When orthorhombic Ba$_8$O$_{48}$Sr$_8$ThTi$_{15}$(1 1 0) (Imm2) is calculated with r²SCAN, the surface energy per unit area is 0.99 J/m2.
We ran r²SCAN on monoclinic Cl$_9$Nb$_3$Rb$_2$(1 1 -2) (C2/m) and found that its surface energy per unit area is 0.14 J/m2.
We ran r²SCAN on monoclinic LaMnNbO$_6$Sr(0 0 1) (Pc) and found that its surface energy per unit area is 1.18 J/m2.
When trigonal Mg$_3$Nb$_6$O$_{11}$(01-11) (P-3m1) is calculated with PBEsol (remark: may be polar), the surface energy per unit area is 1.56 J/m2.
When spinel-type Al$_2$HgSe$_4$(1 1 0) is calculated with r²SCAN (remark: may be polar), the surface energy per unit area is 0.39 J/m2.
We ran r²SCAN on the (21-30) surface of BaAg2Al3 (P6/mmm) (remark: perhaps lowered by a distortion) and found that its surface energy per unit area is 0.87 J/m2.
We ran r²SCAN on cubic Ag$_4$CdTb(2 1 1) (F-43m) and found that its surface energy per unit area is 1.10 J/m2.
We ran r2SCAN+U on inverse trirutile Cr$_2$O$_6$Te(2 1 0) (remark: may be polar) and found that its surface energy per unit area is 1.62 J/m2.
We ran r²SCAN on the (01-12) surface of Nb7Co6 (R-3m) and found that its surface energy per unit area is 2.73 J/m2.
When cubic TaW$_7$(2 1 1) (Im-3m) is calculated with r²SCAN, the surface energy per unit area is 3.71 J/m2.
When perovskite terbium manganite(1 0 0) is calculated with r²SCAN, the surface energy per unit area is 1.17 J/m2.
We ran r²SCAN on a (1 0 1)-oriented surface of tetragonal calcium tetraboride (CaB$_4$) (P4/mbm) and found that its surface energy per unit area is 2.13 J/m2.
When orthorhombic CsF$_4$Tl(1 0 1) (Pbcm) is calculated with r²SCAN, the surface energy per unit area is 0.31 J/m2.
We ran r2SCAN+rVV10 on rhombohedral La$_4$N$_3$(0001) (R-3m) and found that its surface energy per unit area is 0.76 J/m2.
We ran r²SCAN on tetragonal AlMnPt$_2$(1 1 2) (I4/mmm) and found that its surface energy per unit area is 1.42 J/m2.
We ran r²SCAN on monoclinic Ba$_{24}$CuO$_{36}$Sr$_{11}$(0 1 1) (Pm) and found that its surface energy per unit area is 0.44 J/m2.
We ran r²SCAN on cubic Ag$_2$InLa(3 3 1) (Fm-3m) and found that its surface energy per unit area is 0.99 J/m2.
When a (0 1 0)-oriented surface of monoclinic nickel(II) pyrovanadate (Ni$_2$V$_2$O$_7$) (P2$_1$/c) is calculated with r²SCAN, the surface energy per unit area is 0.74 J/m2.
When triclinic O$_6$Ti$_2$Zr(1 -1 3) (P1) is calculated with r²SCAN, the surface energy per unit area is 1.18 J/m2.
We ran r2SCAN+rVV10 on cubic Au$_3$Bi$_4$Sm$_3$(1 0 0) (I-43d) and found that its surface energy per unit area is 1.13 J/m2.
We ran r2SCAN+rVV10 on tetragonal AuSe$_4$Sn$_5$(1 1 2) (I4/mmm) (remark: perhaps lowered by a distortion) and found that its surface energy per unit area is 0.39 J/m2.
We ran PBEsol on a (0 2 1)-oriented surface of orthorhombic scandium digermanide (ScGe$_2$) (Cmcm) and found that its surface energy per unit area is 1.30 J/m2.
When a (1 1 0)-oriented surface of tetragonal zinc antimonate (ZnSb$_2$O$_6$) (P4$_2$/mnm) is calculated with r²SCAN, the surface energy per unit area is 1.25 J/m2.
We ran r²SCAN on the (31-1) surface of ScBO3 (C2/c) and found that its surface energy per unit area is 0.91 J/m2.
When luzonite-type Ga$_{0.75}$Al$_{0.25}$As(1 1 0) is calculated with r²SCAN, the surface energy per unit area is 0.75 J/m2.
We ran r²SCAN on a (1 1 1)-oriented surface of tetragonal strontium trisulfide (SrS$_3$) (P-42$_1$m) and found that its surface energy per unit area is 0.40 J/m2.
When the (001) surface of AgHgBr3 (C2/m) is calculated with r2SCAN+D4, the surface energy per unit area is 0.11 J/m2.
We ran r²SCAN on monoclinic Sc$_6$SeTe$_2$(1 0 0) (C2/m) and found that its surface energy per unit area is 0.93 J/m2.
When the (0001) surface of Mg2Ir3Si (R-3m) is calculated with r²SCAN, the surface energy per unit area is 1.76 J/m2.
We ran r²SCAN on orthorhombic BMoSi(1 5 0) (Cmcm) and found that its surface energy per unit area is 1.11 J/m2.
We ran r²SCAN on the (210) surface of CaAu3Sn2 (Pnma) and found that its surface energy per unit area is 0.63 J/m2.
When monoclinic B$_8$P$_8$RuSi$_{15}$(0 0 1) (C2) is calculated with r²SCAN, the surface energy per unit area is 1.70 J/m2.